Simulation summary

DFT (LDA) run on GaPdRhTi in F-43m, #216 finished: volume = 13.9 Å3/atom
DD-r2SCANH run on Xe in P63/mmc finished: calculated E_gap = 10.01 eV; vs observed: Xe (solid): band gap 9.28 eV (Wannier exciton series limit, exciton absorption spectra)
CHGNet 0.3.0 (machine-learned potential) run on C4Ge2Si3Sn3 in P3m1, #156, pressurized to 1 GPa finished: volume = 16.2 Å3/atom
DFT (LDA) run on C8H6Se2 in P21/c, #14, pressurized to 3 GPa finished: calculated minimum direct band gap = 2.155 eV
M05 run on F6K2LaNa in I4/m, #87, +0.75% isotropic strain within the (001) plane finished: calculated E_gap = 9.08 eV
DFT (r2SCAN) run on Ba3Ni2O6 in I4/mmm, #139, -1.6% isotropic strain within the (100) plane finished: volume = 14.7 Å3/atom
hybrid DFT (HSE06) run on CsN4RbV2 in F-43m, #216, -2.4% isotropic strain within the (001) plane finished: volume = 17.2 Å3/atom
HLE17 run on HgMg2S3 in P3m1 finished: direction-averaged hole mass mh (harmonic mean) = 0.576 m₀